Computed values

- clean Cu(111) compared with amorphous SiO2 with an OH density of 4.1 nm⁻², initial uptake of bis(tert-butylimido)bis(dimethylamido)molybdenum with no inhibitor, P_prec = 10 Pa: transition-state theory on rev-vdW-DF2//r2SCAN+rVV10 (no better than guessing on published processes) (remark: this method missed its lab check on sticking probabilities; first steps on ideal surfaces, not a film's selectivity; one patch of a glass that a learned potential made; the limits are for a further step that takes 1 s or no time; the slab has a lower form; this approach missed its lab check on selectivity; uptake on SiO2 may be too high) lower limit of log10 of the uptake rate on Cu(111) over that on SiO2 (250 °C) -6.1, lower limit of log10 of the uptake rate on Cu(111) over that on SiO2 (350 °C) -7.3, upper limit of log10 of the uptake rate on Cu(111) over that on SiO2 (250 °C) -4.9, upper limit of log10 of the uptake rate on Cu(111) over that on SiO2 (350 °C) -5.6